RPBE//r2SCAN+rVV10 predicts that H2O adsorbed on a full inhibitor layer of butylphosphonic acid (bound by BuPO3H2 → PC4H10O3* + ½ H2; 5.6 per nm²) on clean TiN(100) (1.78 nm² surface unit cell) (remark: r2SCAN+rVV10 missed its lab check on layers' densities and losses; its electronic state is in doubt) has an energy of molecular adsorption, with negative values meaning bound of 0.06 eV.

optB88-vdW//r2SCAN+rVV10 predicts that H2O adsorbed on a full inhibitor layer of HCOOH (bound by HCOOH + OH* → CHO2* + H2O; 6.7 per nm²) on amorphous HfO2 surface bearing 6.7 OH groups per nm² (1.19 nm² surface unit cell) (remark: r2SCAN+rVV10 missed its lab check on layers' densities and losses; one patch of a glass that a learned potential made) has an energy of molecular adsorption, with negative values meaning bound of -0.69 eV.

optB88-vdW//r2SCAN+rVV10 predicts that bis(ethylcyclopentadienyl)ruthenium adsorbed on a full inhibitor layer of butyltrihydroxysilane (bound by Si(nBu)(OH)3 → SiC4H11O3* + ½ H2; 5.4 per nm²), less one molecule per cell, on bare (111) face of copper (1.48 nm² surface unit cell) (remark: not checked against measurements; the reference layer relaxed to a lower form) has an energy of molecular adsorption, with negative values meaning bound of -0.77 eV.